Formula  Space group  Case  Method  Remark  Result
In2GaAlSe6  -  2D sheet, biaxial in-plane strain ε = +1.5%  PBEsol  -  ionization energy 5.5 eV
TaNb3Se6  Pm  -1% biaxial strain in the (001) plane  PBE  -  calculated band gap 0.0 eV
IrBr3  -  2D sheet  PBEsol  without LO-TO splitting  highest zone-center phonon frequency 231 cm-1
ZrVS2Se2  P-3m1  -  vdW-DF  -  calculated band gap 0.0 eV
InGaPSb  P3m1  -  PET-OMat-S (machine-learned potential)  -  volume 28 Å³/atom
CsGaVO4  Imm2  -  PBE+U  -  largest spin moment on one atom 0.940 μB
Nb2W2Mo  Cm  -3% biaxial strain in the (001) plane  r2SCAN  -  volume 16 Å³/atom
Sn2GeCdO4  -  2D sheet, at the lattice parameters of Sn2GeZnO4  PBEsol  -  mean distance to the nearest neighbour 2.094 Å; height between the outermost atoms 2.208 Å; mean distance from the Cd site to its 4 nearest neighbours 2.179 Å